Calculated properties

## Ca2CuAl3 (P63/mmc)
r2SCAN meta-GGA results
copper 3d occupation number per atom: 9.7
occupied Cu 3d band center relative to the Fermi level: -3.32 eV
aluminum 3p occupation number per atom: 2.8
occupied Al 3p band center relative to the Fermi level: -2.65 eV

## intermetallic BaMgZn2In2 (P-3m1)
r2SCAN meta-GGA results
indium 5p occupation number per atom: 3.3
occupied In 5p band center relative to the Fermi level: -2.26 eV

## Tl3BiSb2Te6 (C2/m)
r²SCAN+rVV10 results
thallium 6s occupation number per atom: 1.9
band center ε_6s − E_VBM of occupied Tl states: -5.32 eV
thallium 6p occupation number per atom: 1.2
bismuth 6s occupation number per atom: 2.0
band center ε_6s − E_VBM of occupied Bi states: -11.15 eV
bismuth 6p occupation number per atom: 2.6

## Cs3Ag2HP4O14 (P-1)
r2SCAN meta-GGA results
phosphorus 3p occupation number per atom: 1.1
band center ε_3p − E_VBM of occupied P states: -5.60 eV
oxygen 2p occupation number per atom: 5.0
band center ε_2p − E_VBM of occupied O states: -3.30 eV

## C19H18FNO (P2_1)
r²SCAN+rVV10 results
nitrogen 2p occupation number per atom: 3.8
band center ε_2p − E_VBM of occupied N states: -5.85 eV
fluorine 2p occupation number per atom: 5.3
band center ε_2p − E_VBM of occupied F states: -4.91 eV

## intermetallic CuAg4In (P4/mmm)
r2SCAN meta-GGA results
copper 3d occupation number per atom: 9.8
occupied Cu 3d band center relative to the Fermi level: -2.46 eV
silver 4d occupation number per atom: 9.8
occupied Ag 4d band center relative to the Fermi level: -4.95 eV
indium 5s occupation number per atom: 1.2
occupied In 5s band center relative to the Fermi level: -5.84 eV

## intermetallic CaMg2Ag (P4/nmm)
r2SCAN meta-GGA results
silver 4d occupation number per atom: 9.9
occupied Ag 4d band center relative to the Fermi level: -5.30 eV

## Y3ZnAl3Sn2 (P-62m)
r2SCAN meta-GGA results
tin 5s occupation number per atom: 1.2
occupied Sn 5s band center relative to the Fermi level: -8.03 eV
tin 5p occupation number per atom: 3.0
occupied Sn 5p band center relative to the Fermi level: -2.82 eV

## intermetallic Sc2Pd3Ga5 (Cmc2_1)
r2SCAN meta-GGA results
scandium 3d occupation number per atom: 1.8
occupied Sc 3d band center relative to the Fermi level: -1.94 eV
palladium 4d occupation number per atom: 9.2
occupied Pd 4d band center relative to the Fermi level: -3.79 eV
gallium 4s occupation number per atom: 1.1
occupied Ga 4s band center relative to the Fermi level: -6.70 eV

## intermetallic Y2NiSn3 (Cm)
r2SCAN meta-GGA results
tin 5p occupation number per atom: 2.8
occupied Sn 5p band center relative to the Fermi level: -2.93 eV

## intermetallic LaPd12 (I4/mmm)
r2SCAN meta-GGA results
lanthanum 5d occupation number per atom: 1.8
occupied La 5d band center relative to the Fermi level: -2.69 eV
lanthanum 4f occupation number per atom: 0.2
occupied La 4f band center relative to the Fermi level: -1.84 eV
palladium 4d occupation number per atom: 9.3
occupied Pd 4d band center relative to the Fermi level: -2.45 eV

## intermetallic Ca2PaRh2 (C2/c)
r2SCAN meta-GGA results
protactinium 6d occupation number per atom: 3.5
occupied Pa 6d band center relative to the Fermi level: -2.57 eV
protactinium 5f occupation number per atom: 1.6
occupied Pa 5f band center relative to the Fermi level: -2.37 eV
rhodium 4d occupation number per atom: 8.3
occupied Rh 4d band center relative to the Fermi level: -3.15 eV